Simulation summary

compound  space group  case  theory  result  measured
CuNiV2O7  P21/c, monoclinic  -  DFT-HSE06  calculated least direct gap 3.23 eV  -
K2HgSn  Cmcm, orthorhombic  -  DFT-r2SCAN  density 4.39 g/cm³; energy above competing phases -11 meV/atom; cohesive energy 1.69 eV/atom  -
CdZnSb4  P212121, orthorhombic  -  r2SCAN+rVV10  lattice thermal conductivity along a at 300 K by the Boltzmann equation in r2SCAN 3.48 W/(m K); lattice thermal conductivity along b at 300 K by the Boltzmann equation in r2SCAN 3.52 W/(m K); lattice thermal conductivity along c at 300 K by the Boltzmann equation in r2SCAN 2.76 W/(m K); free path beyond which half of the heat is carried at 300 K by the Boltzmann equation in r2SCAN 165.4 nm; mean lattice thermal conductivity with one isotope of each element at 300 K by the Boltzmann equation in r2SCAN 3.29 W/(m K); share of the heat-carrying phonons' scattering that is by four-phonon collisions at 300 K by the Boltzmann equation in r2SCAN 11.4 %  -
LiBiSe2  Fd-3m, cubic  -  G0W0 with spin-orbit coupling  calculated band gap 1.54 eV  -
Zn2HfTiN4  Pm  -  DFT-r2SCAN  volume 11.4 Å³/atom  -
LuBiAlTe3  P-3m1, trigonal  -  r2SCAN+D4  bulk modulus 23 GPa  -
CrB-type YCo  Cmcm, orthorhombic  double counting: fixed, bands: r2scan, kelvin: 600  r2SCAN+DMFT at 600 K with a fixed double counting  resistivity's change with a tenth of the assumed scattering rate 82 %  -
MgAl2Se4  I-4  bands: r2scan, direction: fastest, kelvin: 300, field: 100, length: 50  Monte Carlo on r2SCAN's valleys  maximum drift velocity of electrons 1.16 10⁷ cm/s; field at which electrons reach 90% of their maximum velocity 120 kV/cm; fall of the electrons' velocity between the field of its maximum and twice that field 18 %; drift velocity of electrons at 100 kV/cm 0.98 10⁷ cm/s; mean energy of electrons at 100 kV/cm 0.079 eV; mean velocity of electrons over their first 50 nm at 100 kV/cm 0.94 10⁷ cm/s  -
Zr2TiGeO8  I-4  -  r2SCAN+rVV10  net magnetic moment 0.00 μB/atom  -
BeGaAsTe  P3m1, trigonal  -  r2SCAN, of the electrons alone, at long wavelengths  birefringence 0.006; refractive index 2.990  -
NaAlSi6O(CN2)4N6  P1, triclinic  -  PBE0  net magnetic moment 0.00 μB/atom  -
BiCuO2  P21/m, monoclinic  -  DFT-r2SCAN  net magnetic moment 0.00 μB/atom  -
Tl6Ti2O6S  C2/m  -  DFT-r2SCAN  density 6.91 g/cm³; energy above competing phases 15 meV/atom; cohesive energy 4.52 eV/atom  -
LaMgZnNbN4  P31, trigonal  -  DFT-r2SCAN  shear modulus 57 GPa; Young's modulus 141 GPa  -
Ni2Ga2Al  P-3m1, trigonal  (0001)-oriented surface, treated as non-magnetic  DFT-r2SCAN  work function 4.63 eV  -
CdAlBiTe  R3m, rhombohedral  temperature: 300  derived from AMSET without the carriers' screening of phonons (r2SCAN's bands fitted to HSE06's, with spin-orbit coupling), and from the phonons' Boltzmann equation (r2SCAN+rVV10)  peak figure of merit with holes at 600 K for the lattice scaled from 300 K 0.2  -
SrTi(BO3)2  R-3  -  DD-RSH-CAM with spin-orbit coupling  calculated excess of the least direct gap over the band gap by DD-RSH-CAM 0.11 eV  -
BeGeN2  P-4m2, tetragonal  -  r2SCAN+rVV10  density 4.97 g/cm³; energy above competing phases -169 meV/atom; cohesive energy 5.21 eV/atom  -
Mg3IrO6  R-3, rhombohedral  -  DFT-r2SCAN  formation energy -2.07 eV/atom  -
AgBTe2  I-42d, tetragonal  -  HSE06+D3  calculated band gap 1.65 eV  -
Cu3WO6  Pa-3, cubic  -  r2SCAN+U  largest atomic moment 0.68 μB; magnetisation 0.00 T; lead of parallel spins over the best other order -15 meV per magnetic atom  -
CaSnSe2  P4/mmm, tetragonal  -  DFT-HSE06  net magnetic moment 0.00 μB/atom  -
BaMg2Zn4  I4/mmm, tetragonal  -  DFT-r2SCAN  net magnetic moment 0.00 μB/atom  -
LiMg4InSi  P4/mmm  (100) surface  DFT-r2SCAN  surface energy 0.77 J/m2  -
BeB2S4  I-4, tetragonal  temperature: 300, grain: 20  DFT-HSE06  lattice thermal conductivity in its best direction at 300 K by the Boltzmann equation in HSE06 77.12 W/(m K); mean lattice thermal conductivity with one isotope of each element at 300 K by the Boltzmann equation in HSE06 66.31 W/(m K); share of the heat-carrying phonons' scattering that is by four-phonon collisions at 300 K by the Boltzmann equation in HSE06 2.1 %; free path beyond which half of the heat is carried at 300 K by the Boltzmann equation in HSE06 173.4 nm; lattice thermal conductivity along a at 300 K by the Boltzmann equation in HSE06 56.18 W/(m K); lattice thermal conductivity along b at 300 K by the Boltzmann equation in HSE06 56.18 W/(m K)  -
CrTiN2  I41/amd, tetragonal  -  DFT-r2SCAN  bulk modulus 276 GPa  -
BaGe2  P-3m1, trigonal  spin-orbit: if heavy  isotropic Eliashberg theory in r2SCAN  superconducting temperature by isotropic Eliashberg theory 0.0 K  -
LiAlO2  R-3m, rhombohedral  -  DFT-r2SCAN  density 2.82 g/cm³; energy above competing phases 239 meV/atom; cohesive energy 5.44 eV/atom  LiAlO2 (phase not stated): density = 2.55 g/cm³
CsRbKSb  F-43m, cubic  -  r2SCAN+rVV10  shear modulus 10 GPa; Young's modulus 24 GPa  -
Y4BS3  Pm-3m, cubic  -  DFT-PBEsol  density 4.83 g/cm³; energy above competing phases 54 meV/atom; states at Fermi level 0.24 per eV per atom  -
Mg4TeSe3  R3m, rhombohedral  -  r2SCAN+rVV10  bulk modulus 47 GPa  -
CsZn2AlTe4  P2/c, monoclinic  -  DFT-r2SCAN  electronic permittivity by r2SCAN 4.86  -